Computed values

compound, space group, system, functional, remark, result
Bi2SSeI2, Pm, "sheet, 2 layers", LDA, doubtful, electron affinity 4.80 eV
La₂Ir₂Pt₄Zn, C2/m, -, r2SCAN+rVV10, doubtful: it includes the strain energy of another functional's geometry, energy of mixing from La2Pt6Zn and La2Ir6Zn in the P-3m1 structure 61.21 meV/atom
(001)-oriented Ti₂NbIn surface, Cmcm, 4.7 Å thick layer, r2SCAN, "doubtful: the cells may differ in a second way, such as a distortion that only some of them made, so their differences needn't come from the stated change", density of states within about 0.2 eV of the Fermi level 1.154 states/eV per atom
Ca2Ag5Zn2, P4/mmm, "neutral Ca interstitial, 36-atom cell", LDA, -, density of states within about 0.4 eV of the Fermi level 0.401 states/eV per atom
(100)-oriented Sr₇Ca₃ surface, P1̄, 11.1 Å thick layer, HSE12s, -, calculated band gap 0.00 eV
Mo₂SSeTe₂, -, two-dimensional (2D) nanosheet, HSE12, doubtful, electron affinity 3.78 eV
(110)-oriented NbRuCu surface, I4mm, 9.1 Å thick layer, PBEsol, -, calculated band gap 0.00 eV
PdAgSn₂, -, "(112̄0)-oriented film, ca. 10 Å thick, outermost tin exchanged for antimony", BEEF-vdW, -, density of states within about 0.2 eV of the Fermi level 0.386 states/eV per atom
Ge₂SSe₃, Cm, -, SevenNet-l3i5+D3(BJ) (machine-learned potential), doubtful: it relaxed to a cell whose proportions differ from the given one's by over 8%, formation energy -0.24 eV per atom
Zr₄MnRh₃, P4/mmm, "hafnium-on-zirconium substitution (Hf_Zr) (8-fold site), 1 of 16 replaced", HSE06, -, density of states within about 0.4 eV of the Fermi level 0.515 states/eV per atom
Ti₃Nb₃Ge₂Si, P31m, "neutral titanium vacancy (V_Ti), 27 atoms/cell", MS-B86bl, -, density of states within about 0.4 eV of the Fermi level 0.457 states/eV per atom
RbSn2Cl5, Fmmm, "Au substituting for Sn, 1 in 8", r2SCANh, -, calculated widest gap near the Fermi level 2.720 eV; net spin moment of the cell 1 μB; largest spin moment on one atom 0.234 μB
RuNiGeSi, P2₁, -, SevenNet-0 (machine-learned potential), -, shear modulus (Hill average) 26.46 GPa; Young's modulus (Hill average) 73.88 GPa; Poisson's ratio (Hill average) 0.396; longitudinal speed of sound in a polycrystal 4.366 km/s; transverse speed of sound in a polycrystal 1.810 km/s; elastic Debye temperature 256.8 K
Sr2CdTeO6, C2/m, -, PBEsol, -, volume 13.7 Å³ per atom
(112̄0)-oriented Hf₂TiSiC₄ surface, P3m1, 8.5 Å thick layer, optB88-vdW, -, calculated band gap 0.75 eV
Ti6Co2NiPd3, Cmmm, -, HSE06, -, formation energy -0.35 eV per atom
USeO₅, P2₁/m, "nitrogen-on-oxygen substitution (N_O) (site 1 of 3), 1 of 20 replaced", LDA+U, -, calculated gap between filled and empty levels 0.766 eV
SrCuBi, P63/mmc, "(11-20) surface, 6.9 Å film", GAM, doubtful: it includes the strain energy of another functional's geometry, surface energy 0.51 J/m²
CrIr₃, Pm3̄m, "platinum-on-chromium substitution (Pt_Cr), 25% Pt doping", rMGGAC, -, density of states within about 0.4 eV of the Fermi level 0.780 states/eV per atom; spin polarisation near the Fermi level 19.57 %; net spin moment of the cell 3.829 μB; largest spin moment on one atom 2.669 μB
InGeI3, Cmcm, "(110) surface, 16.5 Å film", r2SCAN, "doubtful: the cells may differ in a second way, such as a distortion that only some of them made, so their differences needn't come from the stated change", surface energy 0.10 J/m²
PtCu4, I4/m, -, SOGGA, -, density of states within about 0.2 eV of the Fermi level 0.335 states/eV per atom
Sc4ZrTaCo6, I4/mmm, -, AM05+SOC, -, net magnetic moment 0.21 μB per atom
ZnGa5O8, I-4m2, "neutral Zn-on-Ga antisite (4-fold site), 28-atom cell, from the pure elements", HSE06, doubtful: it includes the strain energy of another functional's geometry, formation energy -1.94 eV
InBiO2, P63/mmc, "(10-10) surface, 8.7 Å film", PBEsol, -, surface energy 0.71 J/m²